First-principles data

NaZn2AlSe4 (space group I-42m) by r²SCAN+rVV10 => me* (∥ ab) 0.18 m_0, conduction-band effective mass along c 0.19 m_0
monoclinic CsAu(SO4)2 (space group P21/c, no. 14) by r²SCAN => conduction-band effective mass along b 28 m_0, effective mass of electrons at an angle of 6° to the crystallographic c axis 30 m_0
Ba3AsP (space group P21/c) by r²SCAN+rVV10 => electron effective mass along a direction 6° from [100] 1.0 m_0, electron effective mass at 6° from the normal to the ab plane 1.4 m_0, conduction-band effective mass along b 1.9 m_0
tetragonal CsRb2NbTe4 (space group I-42m, no. 121) by r²SCAN+rVV10 => me* (∥ ab) 1.1 m_0, conduction-band effective mass along c 0.69 m_0